Calculated properties

AlNi4Fe5 (#83) by r2SCAN meta-GGA -> density ρ 7.79 g/cm3, E_hull (compound itself excluded from the hull) 63 meV/atom, E_coh per atom 4.69 eV/atom, electronic density of states at the Fermi level N(E_F) 0.67 per eV per atom
CsTa(BO3)2 (R-3m) by r2SCAN meta-GGA -> density ρ 5.01 g/cm3, E_hull (compound itself excluded from the hull) 19 meV/atom, E_coh per atom 6.58 eV/atom
SnGaAgSiP4 (#112) by r2SCAN meta-GGA -> density ρ 4.35 g/cm3, E_hull (compound itself excluded from the hull) 27 meV/atom, E_coh per atom 3.60 eV/atom
Sc6C2O2N (#164) by r2SCAN meta-GGA -> density ρ 3.90 g/cm3, E_hull (compound itself excluded from the hull) 30 meV/atom, E_coh per atom 6.47 eV/atom, electronic density of states at the Fermi level N(E_F) 0.30 per eV per atom
Ga3Te2Se (#63) by r²SCAN+rVV10 -> density ρ 5.27 g/cm3, E_hull (compound itself excluded from the hull) 9 meV/atom, E_coh per atom 3.29 eV/atom
pyrochlore Ti2Y2O7 by r²SCAN+rVV10 -> density ρ 5.01 g/cm3, E_coh per atom 7.21 eV/atom [lab value: density = 5030 kg/m³, or 5.03 g/cm³]
AlGe8Sb (#31) by r²SCAN+rVV10 -> density ρ 5.08 g/cm3, E_hull (compound itself excluded from the hull) 35 meV/atom, E_coh per atom 3.92 eV/atom
AlPd2Ni2Pr (#65) by r2SCAN meta-GGA -> density ρ 8.51 g/cm3, E_hull (compound itself excluded from the hull) 36 meV/atom, electronic density of states at the Fermi level N(E_F) 0.33 per eV per atom
Fe2CoCuBe4 (P4/mmm) by r2SCAN meta-GGA -> density ρ 6.04 g/cm3, E_hull (compound itself excluded from the hull) 87 meV/atom, E_coh per atom 4.26 eV/atom, electronic density of states at the Fermi level N(E_F) 0.37 per eV per atom
GeSe (#166) by r²SCAN+D4 -> density ρ 5.24 g/cm3, E_hull (compound itself excluded from the hull) -8 meV/atom [lab value: GeSe (orthorhombic, Pnma): density = 5.52 g/cm³]
Cu2B2SeS3 (#5) by r2SCAN meta-GGA -> density ρ 4.57 g/cm3, E_hull (compound itself excluded from the hull) 21 meV/atom, E_coh per atom 4.31 eV/atom
Ca2B5C7 (#25) by r2SCAN meta-GGA -> density ρ 2.23 g/cm3, E_hull (compound itself excluded from the hull) 89 meV/atom, E_coh per atom 6.57 eV/atom, electronic density of states at the Fermi level N(E_F) 0.24 per eV per atom